[MGGAC] Fe₄IrAl₅ (P4/mmm), -0.8% biaxial strain in the (001) plane: net moment = 0.71 μB per atom
[DFT (LDA)] Pr2S2Te (I4/mmm): net moment = 0.80 μB per atom
[DFT-PBEsol] Fe₂NiB₃ (R32), on the lattice of Fe2RuB3: net moment = 0.25 μB per atom
[DFT (LDA)] Fe2PdPtTe8 (C2/m), +2% biaxial strain in the (001) plane: net moment = 0.12 μB per atom
[optPBE-vdW] YLuCu₄O₈ (I4̄): net moment = 0.13 μB per atom
[DFT-r2SCAN] CoGaB2O6 (R-3), spins alternating (10-10) planes: net moment = 0.00 μB per atom
[DFT-PBEsol] Ti₃VO₈ (C222), -2.25% biaxial strain in the (100) plane, other dimensions held: net moment = 0.08 μB per atom
[DFT-r2SCAN] Mn₃Ge (Pm3̄m): net moment = 2.31 μB per atom [observed: Mn3Ge (D0_22, I4/mmm): saturation moment per atom = 0.23 μB (298 K, composition Mn3.4Ge)]